{"formula": "a-In-Ga-O (cation ratio In:Ga = 3:1)", "case": "O atom (bonded to 3 In; 2.16 Å from the defect) at interstitial H (charge -1; as a hydroxyl; nearest metals Ga at 2.5 Å, In at 2.6 Å, In at 2.9 Å, Ga at 3.0 Å and In at 3.1 Å)", "xc": "HSE06 on r²SCAN geometries", "remark": "such values missed their lab check; a learned potential made the glass; metals trap two of the electrons, and in HSE06 such forms are almost never as stable as charge +1", "quadrupole coupling C_Q of ¹⁷O [MHz]": 5.05}
{"formula": "In-Ga-Zn oxide (amorphous, 1:1:4 metal atomic ratio)", "case": "O atom (bonded to 2 In, 1 Ga and 1 Zn at 1.82 to 2.57 Å), pristine, quenched model 4", "xc": "r²SCAN with semicore states", "remark": "such values missed their lab check; a learned potential made the glass", "quadrupole coupling C_Q of ¹⁷O [MHz]": 3.60}
{"formula": "amorphous InGaZnO4 generated with a cooling rate of 3 K/ps", "case": "O atom (bonded to 4 In and 1 Zn; 2.68 Å from the defect) at an O vacancy holding one H (charge -1; as H on metal; the missing O was bonded to 2 In and 1 Ga; nearest metals Ga at 1.7 Å, In at 1.8 Å, In at 2.2 Å, Ga at 3.3 Å and Zn at 3.5 Å)", "xc": "LAK on r²SCAN geometries", "remark": "such values missed their lab check; a learned potential made the glass; it may ionize in a larger cell; metals trap two of the electrons, and in HSE06 such forms are almost never as stable as charge +1", "quadrupole coupling C_Q of ¹⁷O [MHz]": -2.21}
{"formula": "glassy Ga2O3", "case": "O atom (bonded to 4 Ga; 3.50 Å from the defect) at an O vacancy (charge +2; the missing O was bonded to 3 Ga; nearest metals Ga at 2.2 Å, Ga at 2.3 Å, Ga at 2.7 Å, Ga at 3.3 Å and Ga at 3.8 Å)", "xc": "LAK on r²SCAN geometries", "remark": "such values missed their lab check; a learned potential made the glass", "quadrupole coupling C_Q of ¹⁷O [MHz]": 2.71}
{"formula": "In-Ga-Zn oxide (amorphous, 1:2:1 metal atomic ratio)", "case": "O atom (bonded to 1 In and 2 Ga; to 1 In and 3 Ga without the defect; 3.13 Å from the defect) at interstitial H (charge +1; as a hydroxyl; nearest metals In at 2.7 Å, Ga at 2.9 Å, In at 2.9 Å, Ga at 3.2 Å and Ga at 3.3 Å)", "xc": "HSE06 on r²SCAN geometries", "remark": "such values missed their lab check; a learned potential made the glass; includes a lasting rearrangement of the glass", "quadrupole coupling C_Q of ¹⁷O [MHz]": 5.31}
{"formula": "a-Ga-Zn-O (cation ratio Ga:Zn = 1:2)", "case": "O atom (bonded to 2 Ga and 1 Zn at 1.82 to 1.95 Å), pristine, quenched model 2", "xc": "r²SCAN with semicore states", "remark": "such values missed their lab check; a learned potential made the glass", "quadrupole coupling C_Q of ¹⁷O [MHz]": 5.02}
{"formula": "a-In-Zn-O (cation ratio In:Zn = 1:1)", "case": "O atom (bonded to 3 In and 1 Zn at 2.03 to 2.23 Å), pristine, quenched model 1", "xc": "r²SCAN with semicore states", "remark": "such values missed their lab check; a learned potential made the glass", "quadrupole coupling C_Q of ¹⁷O [MHz]": 3.17}
{"formula": "In-Ga-Zn oxide (amorphous, 2:1:1 metal atomic ratio)", "case": "O atom (bonded to 1 In and 3 Zn; 3.54 Å from the defect) at interstitial H (charge +1; as a hydroxyl; nearest metals Zn at 2.3 Å, In at 2.6 Å, In at 2.7 Å, In at 2.9 Å and In at 2.9 Å)", "xc": "LAK on r²SCAN geometries", "remark": "such values missed their lab check; a learned potential made the glass", "quadrupole coupling C_Q of ¹⁷O [MHz]": 3.52}
{"formula": "In-Ga-Zn oxide (amorphous, 3:1:2 metal atomic ratio)", "case": "O atom (bonded to 2 In, 1 Ga and 1 Zn; 2.67 Å from the defect) at an O vacancy holding two H (charge 0; as two H on metals; the missing O was bonded to 2 In and 1 Ga; nearest metals In at 1.8 Å, Ga at 2.1 Å, In at 2.4 Å, Ga at 3.1 Å and Zn at 3.4 Å)", "xc": "LAK on r²SCAN geometries", "remark": "such values missed their lab check; a learned potential made the glass; includes a lasting rearrangement of the glass", "quadrupole coupling C_Q of ¹⁷O [MHz]": -2.12}
{"formula": "In-Ga-Zn oxide (amorphous, 2:1:3 metal atomic ratio)", "case": "O atom (bonded to 1 In, 1 Ga and 2 Zn; 3.35 Å from the defect) at an O vacancy (charge 0; the missing O was bonded to 1 In, 1 Ga and 2 Zn; nearest metals Zn at 1.7 Å, In at 1.7 Å, Ga at 2.0 Å, Zn at 2.4 Å and Zn at 3.5 Å)", "xc": "r2SCAN", "remark": "such values missed their lab check; a learned potential made the glass; it may ionize in a larger cell; includes a lasting rearrangement of the glass", "quadrupole coupling C_Q of ¹⁷O [MHz]": -2.66, "field-gradient asymmetry η": 0.87}
{"formula": "In-Ga-Zn oxide (amorphous, 3:2:1 metal atomic ratio)", "case": "O atom (bonded to 3 Ga at 1.86 to 1.88 Å), pristine, quenched model 2", "xc": "LAK on r²SCAN geometries", "remark": "such values missed their lab check; a learned potential made the glass", "quadrupole coupling C_Q of ¹⁷O [MHz]": 3.85}
{"formula": "a-In-Ga-O (cation ratio In:Ga = 1:1)", "case": "O atom (bonded to 1 In and 2 Ga; 3.40 Å from the defect) at an O vacancy holding two H (charge 0; as two H on metals; the missing O was bonded to 2 In and 1 Ga; nearest metals Ga at 1.9 Å, In at 2.1 Å, In at 2.2 Å, Ga at 3.6 Å and In at 3.7 Å)", "xc": "r2SCAN", "remark": "such values missed their lab check; a learned potential made the glass", "quadrupole coupling C_Q of ¹⁷O [MHz]": 5.46, "field-gradient asymmetry η": 0.34}